Computed values

According to r2SCAN+SOC, Nb substituting for V in ZrVAg [P4/nmm] (1 in 8) has a density of states within about 0.4 eV of the Fermi level of 0.863 states/eV per atom.